Computed values

4H-carborundum (P63mc, hexagonal), hydrogen interstitial next to a native carbon interstitial, 4H polytype, +1 charge state, C site with 4 Si neighbors at 1.88–1.90 Å | r2SCAN (remark: such values missed their lab check) | C 1s BE(defective) − BE(pristine), initial state only, 2-atom mean for the higher-valued of 2 kinds of site at 3.3 Å from the defect centre: 0.63 eV | initial-state C 1s BE shift vs. pristine bulk (one atom, 4.1 Å from defect center): 0.58 eV
Br⁻ formation from gaseous SbBr3 by electron-induced ion-pair dissociation, leaving SbBr2⁺ | r2SCAN-D4//ωB97X-D3(BJ) (remark: not checked against measurements) | E_th (thermochemical, 0 K): 7.56 eV
amorphous TiO2 with 4.1 OH/nm², reaction O-H* + Ru(tmm)(CO)3 → O-Ru(CO)3(tmm·H)* (Ru(tmm)(CO)3 = tricarbonyl(trimethylenemethane)ruthenium) at a full inhibitor layer of butanethiol (bound by BuSH + OH* → C4H9S* + H2O; 2.7 per nm²), less one molecule per cell,, lateral cell area 1.46 nm², under 10 Pa of gas | transition-state theory on HSE06-D3(BJ)//r2SCAN+rVV10 (remark: not checked against measurements; one patch of a glass that a learned potential made; the product can fall back, so it assumes a further step that takes 1 s; with estimated vibrations) | log10 of the net turnover frequency in s⁻¹ at 150 °C, neglecting competing reactions: -5.4 | log10 of the net turnover frequency in s⁻¹ at 250 °C, neglecting competing reactions: -6.3 | log10 of the net turnover frequency in s⁻¹ at 350 °C, neglecting competing reactions: -7.5
elemental tantalum (Im-3m, cubic), suspended 1.52 nm diameter [100]-oriented nanowire, 33 atoms per unit cell | RPBE on rescaled r2SCAN geometries (remark: this method missed its lab check on elements' work functions) | work function: 3.94 eV
interstitial N at the coincidence interface of Pnma NiSi(010) with Ta-terminated WC-type TaN(0001), Γ = 1/1.42 atoms/nm², 5:19 interface supercell, twisted by 7.4°, TaN lattice strained 3.5% and -3% | RPBE (remark: the same calculation in r2SCAN missed its lab check; an idealized interface, with no sites tried inside the TaN; the conductor would break within itself first) | Rice-Wang strengthening energy per solute atom (positive = strengthening, negative = embrittling), solute remaining on the TaN surface: -2.01 eV
oxygen vacancy in amorphous gallium–zinc oxide (Ga:Zn atomic ratio 1:2), model 2 (156 atoms/cell), Fermi level at E_C, reservoir ½O2 | HSE06 (remark: a learned potential made the glass; not checked against measurements; corrected for the glass's own relaxation) | ΔE_f(min) + ΔE_m(long-range) for charge state +2: 4.50 eV
the aqueous cleavage of the Si-O bond of Si(OSiH3)2(CH3)-OSiH3 (a cluster model of a low-k organosilicate) by HF, 3 further explicit waters, etchant at 1 mol/L, associative path | r2SCAN-D4/SMD//B3LYP-D4 (remark: this method missed its lab check) | G(reactant complex) − G(separated reactants) at 25 °C: 33.0 kJ/mol | ΔG‡(TS1) relative to separated reactants (Si–F formation + 2 H transfers, 25 °C): 63.2 kJ/mol | Gibbs energy of the addition intermediate at 25 °C measured from the isolated reactants: 64.0 kJ/mol | ΔG(separated reactants → product complex) at 25 °C: 22.7 kJ/mol
Cu native-oxide surrogate, Cu2O(100) with 5.6 bridging OH per square nanometer, reaction Hf(NMe2)4 → Hf(NMe2)3* + NMe2* (Hf(NMe2)4 = tetrakis(dimethylamido)hafnium) at a full inhibitor layer of ethanol (bound by EtOH + OH* → C2H5O* + H2O; 5.6 per nm²), less one molecule per cell,, surface cell area 1.43 nm² | r2SCAN+rVV10 (remark: an unconfirmed saddle) | net Bader charge of the reacting Cu atom at the TS: 0.68 e | net Bader charge of the reacting O atom at the TS: -1.26 e | net Bader charge of the reacting Hf atom at the TS: 2.46 e | net Bader charge of the reacting N atom at the TS: -1.22 e
bare Co(0001) surface, bis(ethylcyclopentadienyl)ruthenium adsorbed on a full inhibitor layer of butanethiol (bound by BuSH → C4H9S* + ½ H2; 6.1 per nm²), less one molecule per cell,, surface cell area 1.47 nm² | rev-vdW-DF2//r2SCAN+rVV10 (remark: not checked against measurements) | adsorption energy for molecular (undissociated) adsorption, negative if favorable: -0.49 eV
COS/Ge(100)-p(2×2), clean surface with buckled dimers, associative (non-dissociative) adsorption at 0.78 nm⁻² | r2SCAN+rVV10 | adsorbate charge state from Bader charge analysis (net charge, electron gain negative): -0.73 e | adsorption-induced change in vacuum level, ΔE_vac: 0.54 eV
MoF6···SiH3N(CH3)2 reactant complex on the gas-phase ligand-exchange pathway to Mo(N(CH3)2)F5 + SiH3F, singlet state | ωB97X-D3(BJ) | distance between the Mo and F atoms whose bond is broken in the reaction: 1.88 Å | Mayer bond order of the reaction's scissile Mo–F bond: 0.84 | distance between the Si and N atoms whose bond is broken in the reaction: 1.81 Å | Mayer bond order of the reaction's scissile Si–N bond: 0.83 | r_Mo–N (bond formed during the reaction): 2.36 Å | Mo–N Mayer BO (bond made in the reaction): 0.54
amorphous SiO2 surface with 4.1 fluorine atoms per square nanometer, etch step (*O)SiF3 + CHF3(g) → *OCHF2 + SiF4(g) (CHF3 breaking the last Si-O back bond; once the site has reacted with 1 HF), at the Si atom initially coordinated to three F at 1.56, 1.57 and 1.57 Å and one O at 1.61 Å, breaking the 1.61 Å bond, 1.45 nm² supercell | r2SCAN+rVV10 (remark: one edge is a state of the slab's back; one patch of a glass that a learned potential made; one site of one small amorphous model; the surface is metastable, as it has a lower form) | lowest unoccupied energy level of the slab relative to vacuum after the reaction step and removal of any gaseous product: -2.49 eV
near-interface H interstitial in nitrided SiO2/4H-SiC on the polar faces, 4.9 Å into the 4H-SiC from interface 1, the Si face, (0001), of 4H-SiC against nitrided SiO2, bonded to 1 C + 1 Si at charge +1, bonded to 2 Si at charge -1, Fermi level at the VBM of 4H-SiC, against H2 molecules | HISS (remark: one site in one model; its depth differs with its charge; not checked against measurements) | formation energy of the -1 charge state: 4.60 eV
cleavage of the AsH2–NCO bond in gas-phase AsH2(NCO) | r2SCAN-D4//ωB97X-D3(BJ) (remark: not checked against measurements) | D_0: 3.04 eV
amorphous Al2O3 with 7.2 OH/nm², inhibitor layer of methoxytrimethylsilane (bound by SiMe3(OMe) + H* → SiC3H9* + CH4O), surface cell area 1.11 nm² | ωB97M-V//r2SCAN+rVV10 (remark: r2SCAN+rVV10 missed its lab check on layers' densities and losses; one patch of a glass that a learned potential made; sensitive to the site; the slab has a lower form; this layer may not form) | ΔE_rxn per added molecule, 0 → 0.9 nm⁻²: -0.58 eV | ΔE_rxn per added molecule, 0.9 → 1.8 nm⁻²: -0.60 eV | ΔE_rxn per added molecule, 1.8 → 2.7 nm⁻²: -0.52 eV | ΔE_rxn per added molecule, 2.7 → 3.6 nm⁻²: 0.07 eV
indium mononitride (P63mc, hexagonal), (0001) lamella of four cubic-stacked layers, upper and lower faces combined | LDA on r2SCAN geometries (remark: not checked against measurements) | fault energy per unit area: 138 mJ/m²